At the mBEEF level, Ag2LaLi (R-3m) shows a mean density of states in a window of roughly ±0.2 eV centred on E_F of 0.684 states/eV per atom and an average Fermi velocity of 4.427 10⁵ m/s.
At the r2SCAN+rVV10+SOC level, Co2Mo (Cmcm) (under 15 GPa) shows a mean density of states in a window of roughly ±0.2 eV centred on E_F of 0.950 states/eV per atom.